DFT results

Within LAK on r2SCAN geometries, an In atom (bonded to 6 O at 2.14 to 2.27 Å) in non-crystalline InGaZnO4 formed by cooling at 3 kelvin per picosecond (defect-free, quenched sample 5) (remark: such values missed their lab check, which had only other elements; a learned potential made the glass) is found to have a quadrupole coupling C_Q of ¹¹⁵In of 170 MHz. Within DFT-r2SCAN, Mg5In2 (Ibam) (r2SCAN structure, axes c < a < b) is found to have a mean Fermi velocity of 8.91 ×10⁵ m/s. Within r2SCAN ΔSCF on HSE06 geometries, an O atom (bonded to 2 Si at 1.60 to 1.61 Å with an angle of 141°; 6.3 Å into the amorphous SiO2 from the interface) in a stack of amorphous Al2O3 on an amorphous SiO2 substrate (remark: atoms' shifts narrowly missed their lab check; one small model of the interface; includes this model's interface dipole) is found to have a core-level O 1s binding-energy shift (relative to the mean line inside the amorphous Al2O3) of 0.79 eV. Within DFT-r2SCAN, a Si vacancy near the interface of SiO2 on Si(001) (model 3) (2.0 Å into the Si from interface 2, at a site bonded to 4 Si) (remark: one site in one model; a nearby site is lower; a lower state of another sort isn't counted; the defect moves or rebonds away from this site; includes a wider rearrangement of the stack; not converged with the cell's size; the same calculation in HSE06 missed its lab check) is found to have an effective correlation energy U (charge +1) of -1.35 eV. B trapped at a vacancy of N in TaN (#187) was studied in DFT-r2SCAN (remark: not checked against measurements), where its log10 of the vacancies per host atom needed to trap half of the B (100 °C) equals -103.2, its log10 of the vacancies per host atom needed to trap half of the B (400 °C) equals -56.9 and its log10 of the vacancies per host atom needed to trap half of the B (800 °C) equals -35.5. Within LAK + Boltzmann transport with a constant relaxation time, CrB-type ZrPt (r2SCAN structure, axes a < c < b) (remark: the same calculation in r2SCAN missed its lab check on Hall coefficients for a constant mean free path; the lattice has imaginary phonons at 295 K in one or more functionals) is found to have an ordinary weak-field Hall coefficient at 295 K (negative if electron-like) (field along a) of -4.35 ×10⁻¹⁰ m³/C, an ordinary weak-field Hall coefficient at 295 K (negative if electron-like) (field along b) of -3.17 ×10⁻¹⁰ m³/C, an ordinary weak-field Hall coefficient at 295 K (negative if electron-like) (field along c) of -2.58 ×10⁻¹⁰ m³/C and an ordinary weak-field Hall coefficient at 295 K (negative if electron-like) (averaged over directions) of -3.37 ×10⁻¹⁰ m³/C. Within LAK on r2SCAN geometries, an O atom (of a hydroxyl; neighbours Ga at 1.97 Å (which has 5 O), Ga at 1.99 Å (6 O); H at 0.970 Å; 0.97 Å from the defect) at interstitial H (charge +1; as a hydroxyl; nearest metals Ga at 2.5 Å, Ga at 2.5 Å, Ga at 2.7 Å, Ga at 3.3 Å and Ga at 3.5 Å) in amorphous oxide of In and Ga in the atomic ratio 1:2 (remark: such values missed their lab check; a learned potential made the glass) is found to have a quadrupole coupling C_Q of ¹⁷O of -6.47 MHz and a field-gradient asymmetry η of 0.37. Within PBE0-D3(BJ)//ωB97X-D3(BJ), the gas-phase ion-pair formation e⁻ + SnCl2(OMe) → SnCl2⁻ + OCH3⁺ (rearranged) + e⁻ (remark: not checked against measurements) is found to have a thermochemical threshold energy at 0 K of 6.98 eV. An F atom (bonded to Ru of the surface) of adsorbed atomic F on Ru(0001) surface with a monolayer of hydrogen adsorbed at fcc hollow sites (coverage 0.99 per nm²) was studied in RPBE ΔSCF on r2SCAN+rVV10 geometries (remark: not checked against measurements; at best metastable, as a reacted form is lower), where its core-level F 1s binding-energy shift (relative to F bonded to H in gaseous HF, after adding the adsorbate-free surface's work function) equals -7.99 eV. the formation of MoO2(NH)Cl* and HCl* from MoO2(NH)Cl2* and H* on the (001) facet of β-Mo2N terminated by both molybdenum and nitrogen was studied in rev-vdW-DF2 (remark: this method missed its lab check; only an estimate, as no saddle converged), where its activation barrier from the separately adsorbed reactants equals 2.06 eV. gaseous SiCl3OCH(CH2N(CH3)2)(CH3) was studied in PBE0-D3(BJ), where its shortest Si-Cl distance equals 2.030 Å and its longest Si-Cl distance equals 2.04 Å. Nickel at the yttrium position (Ni_Y) in YAl3N4 (#8) (an ordered alloy) was studied in DFT-r2SCAN, where its local moment on the Ni atom (charge +4, in its PAW sphere) equals 0.58 μB, its local moment on the Ni atom (charge +2, in its PAW sphere) equals 0.71 μB, its local moment on the Ni atom (charge +1, in its PAW sphere) equals 1.28 μB, its local moment on the Ni atom (charge 0, in its PAW sphere) equals 1.72 μB and its local moment on the Ni atom (charge -1, in its PAW sphere) equals 1.51 μB. The reaction [C5H7O2]* + Hf(NO3)4 → NO3* + [C5H7O2]Hf(NO3)3 at a full inhibitor layer of acetylacetone (enol) (bound by Hacac + NH2* → C5H7O2* + NH3; 3.4 per nm²), less one molecule per cell, on amorphous Si3N4 film surface with NH2 and NH site densities of 4.3 and 4.3 nm⁻², respectively (1.16 nm² cell) was studied in rev-vdW-DF2//r2SCAN+rVV10 (remark: not checked against measurements; its edge-sharing tetrahedra may be unusually reactive; one patch of a glass that a learned potential made; the separated products may be too high; the slab has a lower form), where its reaction energy (from the separated reactants to the separated products) equals -0.51 eV. the gas-phase reaction CaCp2 → CaCp + Cp was studied in CCSD(T)//PBE0-D3(BJ) (remark: not checked against measurements), where its bond dissociation enthalpy at 298 K equals 396.1 kJ/mol. a vacancy of S beside a vacancy of S in the same plane in free-standing monolayer WSSe (Janus 2H) was studied in dielectric-dependent range-separated hybrid r2SCAN (remark: such values missed their lab check), where its transition level above valence band (0/-1) equals 2.09 eV, its transition level below conduction band (0/-1) equals 0.68 eV and its transition level relative to the vacuum level (0/-1) equals -4.03 eV. Within DFT-r2SCAN, He trapped at a vacancy of Ti in TiN (#225) (He next to 6 N) is found to have a shortest He-N distance of 2.21 Å and a distance of He from the nearest ideal Ti site (a vacated one) of 0.00 Å.